Simulation summary

amorphous InGaZnO4 with 6.9 OH per nm², reaction O-H* + HfCp(NMe2)3 → O-Hf(NMe2)3* + CpH (HfCp(NMe2)3 = (cyclopentadienyl)tris(dimethylamido)hafnium), 1.16 nm² cell
functional: HSE06-D3(BJ)//r2SCAN+rVV10
remark: r2SCAN+rVV10 missed its lab check on barriers; a higher saddle may lie on the way; crowded by its periodic images; one patch of a glass that a learned potential made; the slab has a lower form
activation barrier relative to the adsorbed state: 1.07 eV
apparent activation energy relative to the separated reactants: -1.40 eV

bare Ru(0001), reaction Hf(NMe2)4 → C8H23HfN4* + H* (by C-H scission; Hf(NMe2)4 = tetrakis(dimethylamido)hafnium) at a full inhibitor layer of 1-octanethiol (bound by OctSH → C8H17S* + ½ H2; 5.7 per nm²), less one molecule per cell,, 1.57 nm² cell
functional: r2SCAN+rVV10
remark: not checked against measurements; from a constrained structure, not a true saddle; the reference layer relaxed to a lower form
apparent activation energy relative to the separated reactants: 2.39 eV
activation barrier relative to the adsorbed state: 3.01 eV
shift of the transition-state energy by the inhibitor, inhibited less uninhibited surface, each at its best site: 5.96 eV

clean Mo(110), reaction [C12H28NSi]* + Mo(CO)6 → [C12H28NSi]Mo(CO)5* + CO at a full inhibitor layer of (dimethylamino)dimethyl(octyl)silane (bound by SiMe2(nOct)(NMe2) → SiC12H28N* + ½ H2; 2.6 per nm²), 1.54 nm² cell, gas at 10 Pa
functional: transition-state theory on rev-vdW-DF2//r2SCAN+rVV10
remark: not checked against measurements; from a constrained structure, not a true saddle; its electronic state is in doubt; with estimated vibrations
log10 of the net rate per site in s⁻¹ at 150 °C, for this reaction in the absence of competing ones: -17.4
log10 of the net rate per site in s⁻¹ at 250 °C, for this reaction in the absence of competing ones: -14.8
log10 of the net rate per site in s⁻¹ at 350 °C, for this reaction in the absence of competing ones: -13.0

amorphous SiO2 with 4.1×10¹⁴ OH/cm², reaction O-H* + Ru(EtCp)2 → O-Ru(EtCp)* + EtCpH (Ru(EtCp)2 = bis(ethylcyclopentadienyl)ruthenium) at a full inhibitor layer of 1,3-diisopropylimidazol-2-ylidene (bound by IiPr + H* → C9H17N2*; 0.7 per nm²), 1.45 nm² cell, gas at 10 Pa
functional: transition-state theory on HSE06-D3(BJ)//r2SCAN+rVV10
remark: not checked against measurements; one patch of a glass that a learned potential made; the product can fall back, so it assumes a further step that takes 1 s; the slab has a lower form; with estimated vibrations
log10 of the net rate per site in s⁻¹ at 250 °C, for this reaction in the absence of competing ones: -15.3
log10 of the net rate per site in s⁻¹ at 350 °C, for this reaction in the absence of competing ones: -12.2

hydroxylated rutile SnO2(110), with 4.7 terminal OH and 4.7 bridging OH per nm², reaction O-H* + HfCl4 → O-HfCl3* + HCl at a full inhibitor layer of (dimethylamino)trimethylsilane (bound by SiMe3(NMe2) + H* → SiC3H9* + C2H7N; 2.3 per nm²), less one molecule per cell,, 1.29 nm² cell, gas at 10 Pa
functional: transition-state theory on r2SCAN+rVV10
remark: not checked against measurements; an unconfirmed saddle; sensitive to the slab's thickness; with estimated vibrations
activation energy of the reaction from the adsorbed state, from the local Arrhenius slope at 250 °C: 0.84 eV
base-10 logarithm of the Arrhenius A factor for reaction from the adsorbed precursor state in s⁻¹ at 250 °C: 13.1
log k (base 10, k in s⁻¹) for the surface reaction from the adsorbed state at 250 °C: 5.0
log10 of the back-reaction rate constant in s⁻¹ at 250 °C: 10.7
log10 of the reactive sticking probability at 250 °C: 0.0

bare W(110), MoO2Br2 adsorbed on a full inhibitor layer of aniline (bound by aniline → C6H6N* + ½ H2; 2.7 per nm²), 1.48 nm² cell
functional: transition-state theory on r2SCAN+rVV10
remark: not checked against measurements; with estimated vibrations
base-10 logarithm of the Arrhenius A factor for non-dissociative desorption in s⁻¹ at 400 °C: 19.1

bare TaN(100) (cubic, distorted), HfCl4 adsorbed on a full inhibitor layer of pyridine (bound by pyridine → C5H4N* + ½ H2; 5.2 per nm²), 1.54 nm² cell
functional: r2SCAN+rVV10
remark: its electronic state is in doubt; the ideal slab's distortion is peculiar to this cell; the reference layer relaxed to a lower form
nearest-neighbour distance from the molecule's Hf to inhibitor H: 3.19 angstrom
elevation of the precursor's Hf above the highest non-hydrogen atom of the undisturbed layer: 3.9 angstrom
sum of the Bader net atomic charges over the adsorbed molecule: -0.18 e

hexagonal-phase La2O3(0001) hydroxylated to 10.0 OH groups/nm², reaction [C6H6N]* + MoCl5 → Cl* + [C6H6N]MoCl4 at a full inhibitor layer of aniline (bound by aniline + OH* → C6H6N* + H2O; 3.3 per nm²), 1.20 nm² cell, gas at 10 Pa
functional: transition-state theory on optB88-vdW//r2SCAN+rVV10
remark: not checked against measurements; from a constrained structure, not a true saddle; other bonds change too; the constraint may raise the top; the slab has a lower form; the surface has many forms, and lower ones may exist; with estimated vibrations
log10 of the back-reaction rate constant in s⁻¹ at 400 °C: -5.1